compound & symmetry & case & functional & remark & energy of formation [eV per atom] \\
\hline
ScGeSbSe4 & Cmme & - & PBEsol & doubtful: it includes the strain energy of another functional's geometry & -0.65 \\
V6FeNi & Pm-3 & - & SevenNet-l3i5 (machine-learned potential) & - & -0.20 \\
VTaSi2 & Cmmm & - & PET-MAD-S 1.6 (machine-learned potential) & - & -0.21 \\
Al2InGa3N3As3 & P31m & - & r²SCAN & - & -0.44 \\
TiSSe & - & 2D sheet & r²SCAN & - & -1.40 \\
ordered K3Ta0.5Nb0.5Se4 & R3 & - & PET-MAD-S 1.6 (machine-learned potential) & - & -1.35 \\
PbAs2S4 & Pnma & - & PET-MAD-S 1.6 (machine-learned potential) & - & -0.30 \\
CaZrSb2 & R-3m & - & BLYP & - & -0.87 \\
SnGe & P63mc & - & PBEsol & - & 0.04 \\
Fe2Pd & I4/mmm & - & MACE-MPA-0 (machine-learned potential) & - & 0.01 \\
ordered Hf0.5Ti0.5NbN2 & Pmm2 & - & r²SCAN & - & -1.60 \\
Sr2AgAuBi2 & P-6m2 & - & PBE & - & -0.69 \\
ordered In0.875Al0.125As0.375Sb0.625 & P3m1 & - & PBE & doubtful: it includes the strain energy of another functional's geometry & -0.14 \\
Bi6TeSe5 & P3m1 & - & PBE+D3(BJ) & - & -0.31 \\
LaFe3Sn2 & P6/mmm & - & PET-OMat-S (machine-learned potential) & - & -0.04 \\
InAlO3 & Cm & - & MACE-MPA-0+D3(BJ) (machine-learned potential) & - & -2.36 \\